Calculated properties

r2SCAN on HSE06 geometries run on MgO (Fm-3m, no. 225), sodium substitutional on magnesium paired with a sodium substitutional on magnesium, charge 0, spin 1, about D2h symmetry, nucleus: Mg with 6 O at 2.07 to 2.19 Å, 2.19 Å from the atom with the most spin, mean of 4 alike (remark: HSE06, which gave the structure, may spread the hole too far; the isotropic part lacks core polarization) finished: isotropic HFCC of magnesium-25 = 1.03 MHz, axial component b of the ²⁵Mg hyperfine tensor (A_∥ = A_iso + 2b) = -0.06 MHz